| compound | space group | method | cell volume per atom [Å³ per atom] |
|---|---|---|---|
| monoclinic SrGaTaO5 | C2/c | r2SCAN | 14 |
| triclinic Hf2ON2 | P1 | r2SCANh | 13 |